- alpha-alumina (R-3c), complex formed by substitutional zinc on the aluminum site and an oxygen vacancy (ZnAl–VO), charge +2, spin 1/2, about C1 symmetry, nucleus: O with 4 Al at 1.86 to 1.98 Å, 2.69 Å from the atom with the most spin, mean of 2 alike: PBEsol on HSE06 geometries isotropic ¹⁷O hyperfine constant A_iso -2.15 MHz, anisotropic part b of the ¹⁷O hyperfine interaction (A∥ = a_iso + 2b) -5.39 MHz, nuclear quadrupole coupling constant of ¹⁷O 1.61 MHz, Voronoi atomic spin population ρ 0.034 electrons
- o-hafnium oxide (Pca2_1), complex formed by an oxygen self-interstitial and an oxygen self-interstitial (O_i–O_i), charge -1, spin 1/2, about C1 symmetry, nucleus: O with 1 O at 2.01 Å and 3 Hf at 2.05 to 2.29 Å, part of the defect, 2.01 Å from the atom with the most spin: PBEsol on HSE06 geometries (remark: this charge is never the stable one; the electron may be partly the host's own) isotropic ¹⁷O hyperfine constant A_iso -64.1 MHz, anisotropic part b of the ¹⁷O hyperfine interaction (A∥ = a_iso + 2b) -56.7 MHz, nuclear quadrupole coupling constant of ¹⁷O -5.61 MHz, Voronoi atomic spin population ρ 0.354 electrons
- ordered Hf0.5Zr0.5O2 (Pc), complex formed by substitutional magnesium on the hafnium site and substitutional tantalum on the hafnium site (MgHf–TaHf), polar orthorhombic phase, Hf and Zr in alternate (001) planes, charge -2, spin 1/2, about C1 symmetry, nucleus: O with 1 Ta at 2.05 Å, 1 Zr at 2.13 Å and 1 Hf at 2.16 Å, 2.05 Å from the atom with the most spin: r2SCAN on HSE06 geometries (remark: in a test radical the isotropic part was over 25% off the all-electron value) isotropic ¹⁷O hyperfine constant A_iso 0.08 MHz, anisotropic part b of the ¹⁷O hyperfine interaction (A∥ = a_iso + 2b) -2.78 MHz
- m-zirconia, substitutional niobium on the zirconium site (NbZr), charge 0, spin 1/2, about C1 symmetry, nucleus: O with 3 Zr at 2.16 to 2.28 Å and 1 Nb at 2.17 Å, 2.17 Å from the atom with the most spin: DD-PBE0 on HSE06 geometries isotropic ¹⁷O hyperfine constant A_iso 1.50 MHz, anisotropic part b of the ¹⁷O hyperfine interaction (A∥ = a_iso + 2b) -3.74 MHz, nuclear quadrupole coupling constant of ¹⁷O -1.12 MHz, Voronoi atomic spin population ρ 0.033 electrons
- α-quartz germanium dioxide, substitutional magnesium on the germanium site (MgGe), charge +1, spin 3/2, about C2 symmetry, nucleus: O with 1 Ge at 1.75 Å and 1 Mg at 1.90 Å, 3.06 Å from the atom with the most spin, mean of 2 alike: HSE06 hybrid DFT (remark: a lower, rearranged state exists; the ground state is unsure) isotropic ¹⁷O hyperfine constant A_iso -10.6 MHz, anisotropic part b of the ¹⁷O hyperfine interaction (A∥ = a_iso + 2b) -25.0 MHz, nuclear quadrupole coupling constant of ¹⁷O 7.73 MHz, EFG asymmetry parameter η 0.61, Voronoi atomic spin population ρ 0.495 electrons, s-projected spin magnetization within the atom's PAW sphere 0.007 electrons
- monoclinic gallium oxide, complex formed by substitutional calcium on the gallium site and the hydrogen interstitial (Ca_Ga–H_i), charge +1, spin 1/2, on the Ga site with 6 O at a mean 2.00 Å, about C1 symmetry, nucleus: O with 3 Ga at 1.84 to 1.98 Å, 2.78 Å from the atom with the most spin: PBEsol on HSE06 geometries isotropic ¹⁷O hyperfine constant A_iso -12.0 MHz, anisotropic part b of the ¹⁷O hyperfine interaction (A∥ = a_iso + 2b) -19.2 MHz, nuclear quadrupole coupling constant of ¹⁷O 3.03 MHz, Voronoi atomic spin population ρ 0.123 electrons
- α-quartz silica (P3_221), complex formed by substitutional tin on the silicon site and the lithium interstitial (Sn_Si–Li_i), charge 0, spin 1/2, about C1 symmetry, nucleus: O with 1 Si at 1.60 Å, 1 Li at 1.86 Å and 1 Sn at 2.07 Å, 2.07 Å from the atom with the most spin: r2SCAN on HSE06 geometries (remark: in a test radical the isotropic part was over 25% off the all-electron value) isotropic ¹⁷O hyperfine constant A_iso -9.82 MHz, anisotropic part b of the ¹⁷O hyperfine interaction (A∥ = a_iso + 2b) -1.29 MHz
- bixbyite indium oxide, complex formed by substitutional aluminum on the indium site and substitutional molybdenum on the indium site (AlIn–MoIn), charge +2, spin 1/2, on the In site with 6 O at a mean 2.18 Å and the In site with 6 O at a mean 2.19 Å, about C1 symmetry, nucleus: O with 1 Mo at 1.94 Å and 3 In at 2.28 to 2.38 Å, 1.94 Å from the atom with the most spin: r2SCAN on HSE06 geometries (remark: in a test radical the isotropic part was over 25% off the all-electron value) isotropic ¹⁷O hyperfine constant A_iso -6.58 MHz, anisotropic part b of the ¹⁷O hyperfine interaction (A∥ = a_iso + 2b) -7.15 MHz
- MgO (magnesium oxide), substitutional niobium on the magnesium site (NbMg), charge +1, spin 1, about D4h symmetry, nucleus: O with 6 Mg at 2.07 to 2.11 Å, 4.71 Å from the atom with the most spin, mean of 8 alike: HSE06 hybrid DFT isotropic ¹⁷O hyperfine constant A_iso -0.33 MHz, anisotropic part b of the ¹⁷O hyperfine interaction (A∥ = a_iso + 2b) -0.14 MHz, nuclear quadrupole coupling constant of ¹⁷O 0.13 MHz, EFG asymmetry parameter η 0.09, Voronoi atomic spin population ρ 0.001 electrons